With r²SCAN+rVV10 with HSE06 band edges, we obtain for a film of GaAs(110) on ZnSiAs2(110) (remark: not checked against measurements) a valence-band offset (film minus the substrate) of 0.17 eV and a conduction-band offset (film minus the substrate) of -0.22 eV. With r²SCAN+rVV10, we obtain for a NiSi2(111)/Bi(0001) junction a work of separation of 0.72 J/m^2, a minimum distance across the interface d_min of 2.77 Å and a work function difference (film minus the substrate) of 0.72 eV.